DFT results

decomposition of surface-bound PF2O to surface-bound PFO and fluorine adatom on Mo(110); harmonic transition-state theory on r2SCAN+rVV10//rev-vdW-DF2 (remark: the same calculation in rev-vdW-DF2 missed its lab check on barriers); log10 of the forward rate constant in s⁻¹ (200 °C): 7.8; log10 of the forward rate constant in s⁻¹ (300 °C): 8.8; log10 of the forward rate constant in s⁻¹ (400 °C): 9.4; log10 of the backward rate constant in s⁻¹ (300 °C, per site at unit coverages): 2.1
reaction Ir(CH2CHCHCH2)(Cp)* + H* → Ir(CH2CHCHCH2)* + CpH* on Ir(111); harmonic transition-state theory on RPBE//rev-vdW-DF2 (remark: the path may rise further; only an estimate, as no saddle converged); log10 of the forward rate constant in s⁻¹ (200 °C, per site at unit coverages): -0.8; log10 of the forward rate constant in s⁻¹ (300 °C, per site at unit coverages): 1.7; log10 of the forward rate constant in s⁻¹ (400 °C, per site at unit coverages): 3.5; log10 of the backward rate constant in s⁻¹ (300 °C, per site at unit coverages): -13.8
surface reaction CH2NH2(a) → CH2(a) + NH2(a) over Si-terminated IrSi(011) (axes b < a < c); harmonic transition-state theory on rev-vdW-DF2 (remark: this method missed its lab check on barriers); log10 of the forward rate constant in s⁻¹ (200 °C): 6.8; log10 of the forward rate constant in s⁻¹ (300 °C): 8.0; log10 of the forward rate constant in s⁻¹ (400 °C): 8.8; log10 of the backward rate constant in s⁻¹ (300 °C, per site at unit coverages): 2.3
the reaction MoH2(cyclo[CCHCHCHCH])(Cp)* → MoH2(Cp)* + cyclo[CCHCHCHCH]* on Si-terminated Mo3Si(110); harmonic transition-state theory on RPBE//rev-vdW-DF2; log10 of the forward rate constant in s⁻¹ (200 °C): 6.6; log10 of the forward rate constant in s⁻¹ (300 °C): 7.8; log10 of the forward rate constant in s⁻¹ (400 °C): 8.7; log10 of the backward rate constant in s⁻¹ (300 °C, per site at unit coverages): 7.0
the reaction TiHCpCl2* → TiCpCl2* + H* on Al-terminated Al3Ti(110); harmonic transition-state theory on r2SCAN+rVV10//rev-vdW-DF2 (remark: the same calculation in rev-vdW-DF2 missed its lab check on barriers; may include the slab's own magnetism); log10 of the forward rate constant in s⁻¹ (200 °C): 8.4; log10 of the forward rate constant in s⁻¹ (300 °C): 9.2; log10 of the forward rate constant in s⁻¹ (400 °C): 9.8; log10 of the backward rate constant in s⁻¹ (300 °C, per site at unit coverages): 10.0
the reaction Ta(NH)Cl4* → TaNCl4* + H* on N-terminated ε-TaN(10-11); harmonic transition-state theory on RPBE//rev-vdW-DF2 (remark: a bond is so stretched that an adsorbate may be little more than its pieces; the barrier may be far too high, as the path may not begin at the reactant's lowest pose); log10 of the forward rate constant in s⁻¹ (200 °C): -7.0; log10 of the forward rate constant in s⁻¹ (300 °C): -3.6; log10 of the forward rate constant in s⁻¹ (400 °C): -1.2
bond scission in cyclo[C(CH(CH3)2)CH(O)CHC(CH3)CHCH]* that forms cyclo[C(CH(CH3)2)CH(O)CHC(CH2)CHCH]* and an adatom of H on Ru(0001); harmonic transition-state theory on optB88-vdW//rev-vdW-DF2 (remark: the same calculation in rev-vdW-DF2 missed its lab check on barriers); log10 of the forward rate constant in s⁻¹ (200 °C): 11.4; log10 of the forward rate constant in s⁻¹ (300 °C): 11.7; log10 of the forward rate constant in s⁻¹ (400 °C): 11.9; log10 of the backward rate constant in s⁻¹ (300 °C, per site at unit coverages): 6.1
the reaction WBr2* + H* → WBr* + HBr* on W(110); harmonic transition-state theory on optB88-vdW//rev-vdW-DF2 (remark: the same calculation in rev-vdW-DF2 missed its lab check on barriers; probably too high; only an estimate, as no saddle converged); log10 of the forward rate constant in s⁻¹ (200 °C, per site at unit coverages): -17.2; log10 of the forward rate constant in s⁻¹ (300 °C, per site at unit coverages): -11.5; log10 of the forward rate constant in s⁻¹ (400 °C, per site at unit coverages): -7.5; log10 of the backward rate constant in s⁻¹ (300 °C, per site at unit coverages): 9.0